r²SCAN+rVV10 run on a single Ir adatom on Ir(111) with Cu in a quarter of its top layer (remark: the added element's arrangement is assumed) finished: d(ad–Ir), shortest, most stable site = 2.42 Å, adsorption height at the most stable site, measured from the clean surface's topmost atom = 1.68 Å, QTAIM (Bader) charge at the minimum-energy site = -0.12 e, magnitude of the Hirshfeld atomic spin population N↑ − N↓ of the adatom at the minimum-energy site = 0.54 Bohr magnetons